Simulation summary

Se4 Sn3 in R-3m; r2SCAN+rVV10; lightness in the CIE L*a*b* color space: 72; CIELAB red-green coordinate a*: -3; CIELAB b*: -5; CIELAB chroma C*: 6
Sr2Ir2Zn3Ga in Cm; r²SCAN; lightness in the CIE L*a*b* color space: 81; CIELAB red-green coordinate a*: -2; CIELAB b*: 5; CIELAB chroma C*: 5
VFePd4 in Pmmm; r²SCAN; lightness in the CIE L*a*b* color space: 85; CIELAB red-green coordinate a*: 0.00; CIELAB b*: 0.00; CIELAB chroma C*: 0.00
Ga1 Zn1 Zr1 in P6<sub>3</sub>/mmc; r²SCAN; lightness in the CIE L*a*b* color space: 75; CIELAB red-green coordinate a*: 2; CIELAB b*: 4; CIELAB chroma C*: 4